Calculations on an O vacancy with added H near the interface of monoclinic HfO2(001) on amorphous SiO2 (0.5 Å into the monoclinic HfO2 from interface 2) with HISS (remark: one site in one model; a metastable level in HSE06; the same calculation in HSE06 missed its lab check) yield a (+1/0) charge transition level above the VBM of monoclinic HfO2 of 5.19 eV and a (0/-1) charge transition level above the VBM of monoclinic HfO2 of 4.66 eV.